DFT results

Rh4MgSr2Sb3 (P-4m2)
functional: r2SCAN
nearest neighbours (Rh–Sb): 2.61 Å
nearest neighbours (Mg–Rh): 2.65 Å
nearest neighbours (Sr–Rh): 3.38 Å

C8H7N3O3 (Cc)
functional: r2SCAN+rVV10
nearest neighbours (H–N): 1.04 Å
nearest neighbours (C–H): 1.08 Å
nearest neighbours (O–N): 1.23 Å
nearest neighbours (C–O): 1.24 Å
nearest neighbours (C–N): 1.30 Å
nearest neighbours (C–C): 1.39 Å

CuLiP4O12 (Cc)
functional: r2SCAN
nearest neighbours (P–O): 1.46 Å
nearest neighbours (Cu–O): 1.84 Å
nearest neighbours (Li–O): 1.90 Å

KBaYSi2O7 (P21/c)
functional: r2SCAN
nearest neighbours (Si–O): 1.61 Å
nearest neighbours (Y–O): 2.20 Å
nearest neighbours (Ba–O): 2.72 Å
nearest neighbours (K–O): 2.77 Å